Q: What does r2SCAN with spin–orbit coupling give for tellurohauchecornite (Ni9BiTeS8)?
A: The magnetocrystalline anisotropy coefficient is -0.43 MJ/m³ and the magnetic anisotropy ΔE is -0.097 meV per magnetic atom.

Q: What does r2SCAN give for orthorhombic AlCo5 in Cmmm?
A: The hyperbolic window width is 0.00 eV.

Q: What does r2SCAN give for YAgCr2O8 in I-4m2?
A: The root-mean-square displacement of silver along the c axis at 298 K is 0.097 Å, the Ag RMS displacement ⊥ c at 298 K is 0.113 Å, the root-mean-square displacement of yttrium along the c axis at 298 K is 0.072 Å, the Y RMS displacement ⊥ c at 298 K is 0.085 Å, the root-mean-square displacement of chromium along the c axis at 298 K is 0.074 Å and the Cr RMS displacement ⊥ c at 298 K is 0.090 Å.

Task: estimate the r2SCAN result for tetragonal Al2Ir2Mn2TaHf in P-4m2.
Answer: maximum tantalum nuclear quadrupole resonance (NQR) frequency 19.3 MHz

Task: estimate the r2SCAN result for Sr2Pt2Ag in C2/c.
Answer: EFG V_zz (Pt) -29.7 ×10²¹ V/m² and asymmetry parameter η of the Pt EFG tensor 1

Task: estimate the r2SCAN with spin–orbit coupling result for holes in rhombohedral InBi3Te6 in R3m (remark: The undoped crystal's own electrons and holes change the coefficient by 10 μV/K or more up to 10¹⁹ per cm³ at 300 K, up to 10²⁰ at 600 K and up to 10²⁰ at 900 K, and the second set's often at heavier doping and lower temperature too. Those values, of which some even have their sign reversed, hang on the gap, and on giving electrons and holes the same relaxation time. r2SCAN usually makes a gap too narrow. HSE06 gives these bands a gap of 0.03 eV).
Answer: maximum S²σ/τ at 300 K 4.0 ×10¹⁰ W/(m K² s)

Q: What does r2SCAN+rVV10 with HSE06 band edges give for a vertical InSe/Bi2Te2S heterostructure of monolayers?
A: The electron barrier from Bi2Te2S into InSe is 0.973 eV.

Q: What does HSE06 give for substitutional O on the S site (OS) in skutterudite Ge3Ir2S3 (site 18f at 0.03 0.19 0.83)?
A: The E(0/-) - E_VBM is 1.34 eV, the E_CBM - E(0/-) is 0.25 eV, the E(-/2-) - E_VBM is 1.45 eV and the E_CBM - E(-/2-) is 0.15 eV.

Q: What does r2SCAN+rVV10 give for Sb(0001) in contact with Si-terminated caesium chloride-type RuSi(111)?
A: The adhesion work (no more than twice the surface energy of the metal) is 0.43 J/m2.

Q: What does HSE06 give for monoclinic NaTeCl6 in C2/m?
A: The theoretical E_g is 0.90 eV.

Task: estimate the G0W0@r2SCAN, plus r2SCAN's shift by spin-orbit coupling result for Ba2V2Te2O11 in P21/m (on the r2SCAN structure).
Answer: theoretical E_g 5.19 eV

Q: What does HSE06 give for substitutional F on the Te site (FTe) in rhombohedral RhGeTe3 in R-3?
A: The E(+/0) - E_VBM is 0.28 eV, the E_CBM - E(+/0) is 0.32 eV, the E(0/-) - E_VBM is 0.49 eV and the E_CBM - E(0/-) is 0.11 eV.

Q: What does r2SCAN+rVV10 give for Tl(0001) in contact with rock salt-type SrO(001)?
A: The interfacial spacing d is 3.03 Å.

Task: estimate the r2SCAN result for monoclinic Ir2PtNa2Se6 in C2/m.
Answer: size of the Ir NMR quadrupolar coupling C_Q 204 MHz and maximum iridium nuclear quadrupole resonance (NQR) frequency 103 MHz

Task: estimate the r2SCAN result for tetragonal Ca5Si2P in I4/mcm.
Answer: enthalpy of formation -0.77 eV/atom

Q: What does r2SCAN+rVV10 give for Ba2Ir2SnSi in P4mm?
A: The magnetic moment is 0.00 μB/atom.